| crystal | space group | system | method | result |
|---|---|---|---|---|
| Ca1 Pd5 | F-43m, #216 | - | DFT-PBEsol | electronic DOS in a window of about ±0.2 eV centered on the Fermi energy 0.699 states/eV per atom |
| Fe3 V1 Zr2 | R-3m, #166 | spins parallel | PBEsol+SOC | electronic DOS in a window of about ±0.2 eV centered on the Fermi energy 0.991 states/eV per atom; maximum site-projected spin moment 0.840 μ_B; largest orbital moment magnitude on any atom 0.043 μ_B |
| CuCo2Sn2 | Pmma | +1.6% biaxial strain in the (100) plane, other dimensions held | TASK | electronic DOS in a window of about ±0.2 eV centered on the Fermi energy 0.589 states/eV per atom; spin polarization P close to the Fermi level -43.42 %; maximum site-projected spin moment 1.138 μ_B |
| Co1 Mn1 | P3m1, #156 | +2.4% biaxial strain in the (10-10) plane | TPSS | electronic DOS in a window of about ±0.2 eV centered on the Fermi energy 1.139 states/eV per atom; average electron speed at the Fermi level 2.750 10⁵ m/s; spin polarization P close to the Fermi level -18.65 %; maximum site-projected spin moment 1.610 μ_B |